First-principles data

Q: What does r2SCAN+rVV10 give for Sb2Te (space group R-3m)?
A: The ΔE_f is 0.0 eV per atom.

Task: estimate the r2SCAN meta-GGA result for Li2MgAl20 (space group I4mm).
Answer: ΔE_f 0.0 eV per atom

Q: What does r2SCAN+D4 give for Lu2YC (space group Immm) (spin polarization neglected)?
A: The ΔE_f is -0.3 eV per atom.

Task: estimate the r2SCAN meta-GGA result for PdZn15P32 (space group P1).
Answer: ΔE_f -0.3 eV per atom

Task: estimate the r2SCAN meta-GGA result for Mg3Pd (space group P63/mmc).
Answer: ΔE_f -0.4 eV per atom

Q: What does DFT-LDA give for ZrN (space group P63/mmc)?
A: The ΔE_f is -2.1 eV per atom.
When ZrN (fcc metal lattice, Fm-3m) is measured, the formation enthalpy is -365.3 kJ/mol (298 K).

Task: estimate the r2SCAN meta-GGA result for Hf4Pb2C3 (space group P-6m2).
Answer: ΔE_f -0.8 eV per atom

Q: What does r2SCAN+U+rVV10 give for Cu3O2(O2) (space group P-1)?
A: The ΔE_f is -0.6 eV per atom.

Task: estimate the r2SCAN meta-GGA result for Ni8PtBe3Si4 (space group Pm-3m).
Answer: ΔE_f -0.4 eV per atom

Q: What does r2SCAN+rVV10 give for Cs2AgCl3 (space group Pnma)?
A: The ΔE_f is -1.8 eV per atom.

Task: estimate the r2SCAN meta-GGA result for Zn2GaVN4 (space group Pbca).
Answer: ΔE_f -0.6 eV per atom

Task: estimate the r2SCAN meta-GGA result for LaAlTeO6 (space group P-31c).
Answer: ΔE_f -2.6 eV per atom

Q: What does r2SCAN+rVV10 give for HfS3 (space group P21/m)?
A: The ΔE_f is -1.4 eV per atom.

Q: What does r2SCAN meta-GGA give for orthorhombic NdGaO3?
A: The ΔE_f is -2.9 eV per atom.

Task: estimate the r2SCAN+U result for Bi2Mg16O19 (space group Aem2).
Answer: ΔE_f -2.8 eV per atom

Q: What does r2SCAN meta-GGA give for MoIr5Pt3 (space group P42/mcm)?
A: The ΔE_f is -0.2 eV per atom.

Q: What does r2SCAN meta-GGA give for Ti5CN3 (space group R3m)?
A: The ΔE_f is -1.6 eV per atom.

Task: estimate the r2SCAN+U result for Ti3O4 (space group Pmmm).
Answer: ΔE_f -2.9 eV per atom

Task: estimate the r2SCAN meta-GGA result for LaTa8C8 (space group Cmmm).
Answer: ΔE_f -0.5 eV per atom

Task: estimate the DFT (PBEsol) result for MgSeO3·3H2O (space group P213).
Answer: ΔE_f -1.3 eV per atom

Task: estimate the r2SCAN0 result for Ca3(BO3)2 (space group R-3c).
Answer: ΔE_f -3.2 eV per atom
When it is measured, the formation enthalpy is -3429.1 kJ/mol (298 K).

Task: estimate the r2SCAN+rVV10 result for NiSeO3 (space group Pnma).
Answer: ΔE_f -1.0 eV per atom
Experiment gives NiSeO3 (phase not stated) a formation enthalpy of -135.6 kcal/mol (298 K).

Q: What does r2SCAN meta-GGA give for Mg2In12Sn10PTe23 (space group Imm2)?
A: The ΔE_f is -0.4 eV per atom.

Task: estimate the r2SCAN+rVV10 result for Be2SnSiSbAs3 (space group P2221).
Answer: ΔE_f -0.2 eV per atom

Q: What does r2SCAN meta-GGA give for V36Ga11BC12 (space group Pmm2) (spin polarization neglected)?
A: The ΔE_f is -0.5 eV per atom.

Task: estimate the r2SCAN+U result for CrAsO3 (space group Pnma).
Answer: ΔE_f -1.7 eV per atom

Q: What does r2SCAN meta-GGA give for Ca3Nb4O14 (space group R-3m)?
A: The ΔE_f is -2.9 eV per atom.

Q: What does r2SCAN meta-GGA give for LiZn2F5 (space group Cmcm)?
A: The ΔE_f is -2.7 eV per atom.

Task: estimate the r2SCAN+rVV10 result for Cs4RbLi4Te4 (space group I4/mmm).
Answer: ΔE_f -1.1 eV per atom

Task: estimate the r2SCAN meta-GGA result for Mg2P7Br (space group P-31m).
Answer: ΔE_f -0.5 eV per atom

Task: estimate the r2SCANh result for AgPH2S (space group P2).
Answer: ΔE_f -0.1 eV per atom

Q: What does r2SCAN meta-GGA give for Sc5Sb4Se (space group Immm)?
A: The ΔE_f is -1.3 eV per atom.